First-principles data

## gas-phase reaction TaCl4(OSiH3) → TaCl4 + OSiH3
PBE0-D3(BJ) results
remark: not checked against measurements
bond dissociation enthalpy at 298 K: 435.7 kJ/mol
reaction entropy at a temperature of 298 K and a pressure of 1 bar: 170 J/(mol K)

## the gas-phase reaction SeMe(tBu) → SeMe + tBu
PBE0-D3(BJ) results
bond dissociation enthalpy at 298 K: 231.6 kJ/mol
reaction entropy at a temperature of 298 K and a pressure of 1 bar: 185 J/(mol K)